Calculated properties

| Formula | Symmetry | Theory | Result |
|---|---|---|---|
| Mg2LaSbO6 | R3 | PBEsol | cell volume per atom 12 A^3/atom |
| trigonal Zr2PdAg3Al2 | #156 | r2SCAN | calculated bandgap 0.0 eV |